Crystal, Space group, System, Method, Remark, Isotropic component of the ⁹¹Zr hyperfine tensor [MHz]
monoclinic zirconium dioxide, "P21/c, no. 14", "pair made of Mg incorporated on the Zr sublattice and Ta incorporated on the Zr sublattice, charge -2, spin 1/2, about C1 symmetry, nucleus: Zr with 7 O at 1.98 to 2.37 Å, 3.87 Å from the atom with the most spin", HSE06, hardly checked against measurements for such a metal; the isotropic part is numerically unsure by about 3 MHz; the isotropic part lacks core polarization, 4.98
AlN (aluminum nitride), -, "Zr incorporated on the Al sublattice, charge 0, spin 1/2, about Cs symmetry, nucleus: Zr with 5 N at 2.06 to 2.74 Å, part of the defect and with the most spin", r2SCAN on HSE06 geometries, "hardly checked against measurements for such a metal; much of the isotropic part may be the PAW potential's error; the isotropic part is numerically unsure by about 3 MHz; the orbital term is left out, and may be large; the isotropic part lacks core polarization; in a test radical the isotropic part was over 25% off the all-electron value", 73.6
zircon (ZrSiO4), -, "pair made of a vacant O site and a H interstitial, charge -2, spin 1/2, about C1 symmetry, nucleus: Zr with 1 H at 1.87 Å and 6 O at 2.23 to 2.66 Å, with the most spin", PBEsol on HSE06 geometries, "hardly checked against measurements for such a metal; much of the isotropic part may be the PAW potential's error; the isotropic part is numerically unsure by about 3 MHz; the orbital term is left out, and may be large; the isotropic part lacks core polarization", 49.1
HfZrO4 (HZO), "Pc, no. 7", "pair made of Al incorporated on the Zr sublattice and W incorporated on the Hf sublattice, polar orthorhombic phase, Hf and Zr in alternate (001) planes, charge -1, spin 1, about C1 symmetry, nucleus: Zr with 7 O at 2.04 to 2.28 Å, 3.46 Å from the atom with the most spin", PBEsol on HSE06 geometries, hardly checked against measurements for such a metal; the isotropic part is numerically unsure by about 3 MHz; the isotropic part lacks core polarization, -7.99
HfO2, Pca21, "Ti on Hf's site next to Zr on Hf's site, charge +1, spin 1/2, about C1 symmetry, nucleus: Zr with 7 O at 2.01 to 2.51 Å, part of the defect, 4.68 Å from the atom with the most spin", HSE06, "hardly checked against measurements for such a metal; a lower, rearranged state exists; the isotropic part is numerically unsure by about 3 MHz; the electron may be partly the host's own; the isotropic part lacks core polarization", -0.14
α-Al2O3, R-3c, "La on Al's site next to Zr on Al's site, charge +2, spin 1/2, about C1 symmetry, nucleus: Zr with 6 O at 2.00 to 2.10 Å, part of the defect, 5.41 Å from the atom with the most spin", PBEsol on HSE06 geometries, the isotropic part is numerically unsure by about 3 MHz; the isotropic part lacks core polarization, 0.35
alpha-quartz silicon dioxide, -, "pair made of Zr incorporated on the Si sublattice and Zr incorporated on the Si sublattice, charge +1, spin 1/2, about C1 symmetry, nucleus: Zr with 6 O at 1.90 to 2.83 Å, part of the defect, 2.17 Å from the atom with the most spin", PBEsol on HSE06 geometries, the isotropic part is numerically unsure by about 3 MHz; the isotropic part lacks core polarization, 19.2